crystal; space group; functional; remark; result; experimental value
tetragonal Cu2CaAs2; No. 139; r²SCAN; -; "density 5.904 g/cm³; mean distance to the nearest neighbour 2.592 Å; lattice constant a 4.073 Å; lattice constant c 10.75 Å; mean distance from the Cu site to its 4 nearest neighbours 2.447 Å"; -
trigonal ordered InAs0.75Sb0.25; No. 156; r²SCAN; -; "density 5.546 g/cm³; mean distance to the nearest neighbour 2.670 Å; lattice constant a 4.390 Å; lattice constant c 14.46 Å; mean distance from the In site to its 4 nearest neighbours 2.697 Å"; -
tetragonal Au4AgCa2Sb3; No. 115; r²SCAN; -; "density 9.369 g/cm³; mean distance to the nearest neighbour 2.836 Å; lattice constant a 4.476 Å; lattice constant c 11.87 Å; mean distance from the Ca site to its 16 nearest neighbours 3.571 Å"; -
Sc5YN6; Pmmm; r²SCAN; -; "density 4.578 g/cm³; mean distance to the nearest neighbour 2.260 Å; lattice constant a 3.232 Å; lattice constant b 4.591 Å; lattice constant c 9.721 Å; mean distance from the Y site to its 6 nearest neighbours 2.344 Å"; -
tetragonal ZnAu3W2; No. 123; r²SCAN; -; "density 17.68 g/cm³; mean distance to the nearest neighbour 2.779 Å; lattice constant a 2.779 Å; lattice constant c 12.45 Å; mean distance from the Au site to its 12 nearest neighbours 2.832 Å"; -
monoclinic HfCs2Cl2I4; No. 12; r²SCAN; -; "density 4.584 g/cm³; mean distance to the nearest neighbour 2.900 Å; lattice constant a 13.44 Å; lattice constant b 8.252 Å; lattice constant c 6.748 Å; β of the conventional cell 98.07 °"; -
tetragonal SnCd4Te5; No. 139; r²SCAN; -; "density 6.949 g/cm³; mean distance to the nearest neighbour 3.030 Å; lattice constant a 4.332 Å; lattice constant c 30.72 Å; mean distance from the Te site to its 6 nearest neighbours 3.066 Å"; -
cubic CuRuAl2; No. 225; r²SCAN; -; "density 6.945 g/cm³; mean distance to the nearest neighbour 2.570 Å; lattice constant a 5.935 Å; mean distance from the Al site to its 8 nearest neighbours 2.570 Å"; -
cubic CuRuZrSc; No. 216; r²SCAN; -; "density 7.347 g/cm³; mean distance to the nearest neighbour 2.805 Å; lattice constant a 6.479 Å; mean distance from the Cu site to its 8 nearest neighbours 2.805 Å"; -
cubic CuMnIn2F6; No. 225; r²SCAN; doubtful; "density 5.389 g/cm³; mean distance to the nearest neighbour 2.232 Å; lattice constant a 8.289 Å; mean distance from the Cu site to its 6 nearest neighbours 2.093 Å"; -
tetragonal Cu2MoZr3; No. 123; r²SCAN; -; "density 7.714 g/cm³; mean distance to the nearest neighbour 2.847 Å; lattice constant a 3.308 Å; lattice constant c 9.771 Å; mean distance from the Cu site to its 14 nearest neighbours 3.043 Å"; -
orthorhombic Ga4NP2Bi; No. 25; r²SCAN; -; "density 5.796 g/cm³; mean distance to the nearest neighbour 2.274 Å"; -
tetragonal PdRuAs; No. 129; r²SCAN; -; "density 9.938 g/cm³; mean distance to the nearest neighbour 2.410 Å; lattice constant a 3.945 Å; lattice constant c 6.065 Å; mean distance from the Ru site to its 12 nearest neighbours 2.736 Å"; -
trigonal WPtBaO6; No. 149; HSE; -; "density 7.397 g/cm³; mean distance to the nearest neighbour 2.014 Å; lattice constant a 5.269 Å; lattice constant c 5.717 Å; mean distance from the Ba site to its 6 nearest neighbours 2.690 Å"; -
monoclinic SnCaSr2Te2Se2; No. 10; r²SCAN; -; "density 4.799 g/cm³; mean distance to the nearest neighbour 3.155 Å; lattice constant a 7.792 Å; lattice constant b 4.501 Å; lattice constant c 7.823 Å; β of the conventional cell 109.6 °"; -
orthorhombic CdZn2Pd6V3; No. 65; r²SCAN; -; "density 9.925 g/cm³; mean distance to the nearest neighbour 2.677 Å; lattice constant a 3.893 Å; lattice constant b 11.77 Å; lattice constant c 7.557 Å; mean distance from Zn to its 12 nearest neighbours 2.749 Å"; -
tetragonal ordered ZnS0.25Se0.25Te0.5; No. 121; r²SCAN; -; "density 5.278 g/cm³; mean distance to the nearest neighbour 2.453 Å; lattice constant a 5.836 Å; lattice constant c 11.60 Å; mean distance from the Zn site to its 4 nearest neighbours 2.525 Å"; -
tetragonal MgBeSe2; No. 122; r²SCAN; -; "density 3.722 g/cm³; mean distance to the nearest neighbour 2.336 Å; lattice constant a 5.644 Å; lattice constant c 10.71 Å; mean distance from the Mg site to its 4 nearest neighbours 2.565 Å"; -
tetragonal MoWHfTa; No. 99; r²SCAN; -; "density 15.18 g/cm³; mean distance to the nearest neighbour 2.805 Å; lattice constant a 3.252 Å; lattice constant c 6.614 Å; mean distance from the Hf site to its 8 nearest neighbours 2.884 Å"; -
hexagonal ordered Mg0.5Cd1.5Pd; No. 191; r²SCAN; -; "density 7.918 g/cm³; mean distance to the nearest neighbour 2.843 Å; lattice constant a 5.542 Å; lattice constant c 4.529 Å; mean distance from the Cd site to its 8 nearest neighbours 2.772 Å"; -
tetragonal BiY2O2; No. 139; GGA-PBEsol; -; "density 7.078 g/cm³; mean distance to the nearest neighbour 2.471 Å; lattice constant a 3.837 Å; mean distance from the Y site to its 4 nearest neighbours 2.209 Å"; a = 3.872, c = 13.235 Å (ThCr2Si2 type, polycrystal, nominal O content x = 1.4, reductive, powder XRD Rietveld)
monoclinic CdRuBa2O6; No. 12; r²SCAN; -; "density 6.772 g/cm³; mean distance to the nearest neighbour 2.123 Å; lattice constant a 10.17 Å; lattice constant b 5.865 Å; lattice constant c 5.890 Å; β of the conventional cell 125.3 °"; -
orthorhombic Al4CuCoIr2; No. 21; r²SCAN; -; "density 9.617 g/cm³; mean distance to the nearest neighbour 2.541 Å; lattice constant a 5.098 Å; lattice constant b 8.069 Å; lattice constant c 5.161 Å; mean distance from the Co site to its 8 nearest neighbours 2.555 Å"; -
tetragonal Ag2BC2; No. 139; GGA-PBEsol; -; "density 6.824 g/cm³; mean distance to the nearest neighbour 1.764 Å; lattice constant a 3.078 Å; lattice constant c 12.87 Å; mean distance from the Ag site to its 5 nearest neighbours 2.364 Å"; -
tetragonal copper magnesium tin sulfide; No. 82; r²SCAN; -; "density 4.014 g/cm³; mean distance to the nearest neighbour 2.341 Å; lattice constant a 5.459 Å; lattice constant c 11.06 Å; mean distance from the Mg site to its 4 nearest neighbours 2.443 Å"; -
hexagonal molybdenum trioxide; No. 182; r²SCAN; -; "density 5.076 g/cm³; mean distance to the nearest neighbour 1.903 Å; lattice constant a 4.912 Å; lattice constant c 4.506 Å; mean distance from the Mo site to its 6 nearest neighbours 1.903 Å"; MoO3 (Pnma): density 4.7 g/cm³ (given as relative density)
tetragonal Au6Pd2ScHf3; No. 107; r²SCAN; -; "density 15.25 g/cm³; mean distance to the nearest neighbour 2.845 Å; lattice constant a 4.980 Å; lattice constant c 17.34 Å; mean distance from Sc to its 10 nearest neighbours 2.874 Å; mean distance from Hf to its 10 nearest neighbours 2.879 Å"; -
tetragonal ordered Mg0.25Hg0.75S; No. 121; r²SCAN; -; "density 6.233 g/cm³; mean distance to the nearest neighbour 2.495 Å; lattice constant a 5.859 Å; lattice constant c 11.71 Å; mean distance from the Mg site to its 4 nearest neighbours 2.452 Å"; -
monoclinic VHfGe4; No. 12; r²SCAN; -; "density 8.845 g/cm³; mean distance to the nearest neighbour 2.694 Å; lattice constant a 9.093 Å; lattice constant b 3.355 Å; lattice constant c 6.873 Å; β of the conventional cell 111.4 °"; -
rhombohedral AuCa2O2I; No. 166; r²SCAN; -; "density 5.591 g/cm³; mean distance to the nearest neighbour 2.326 Å; lattice constant a 3.884 Å; lattice constant c 29.74 Å; mean distance from the I site to its 18 nearest neighbours 3.631 Å"; -
cubic YKFr2I6; No. 225; r²SCAN; -; "density 4.330 g/cm³; mean distance to the nearest neighbour 3.341 Å; lattice constant a 12.70 Å; mean distance from the I site to its 2 nearest neighbours 3.175 Å"; -
orthorhombic Cd6SeTe5; No. 25; r²SCAN; -; "density 5.645 g/cm³; mean distance to the nearest neighbour 2.780 Å; lattice constant a 4.591 Å; lattice constant b 13.78 Å; lattice constant c 6.470 Å; mean distance from the Cd site to its 4 nearest neighbours 2.810 Å"; -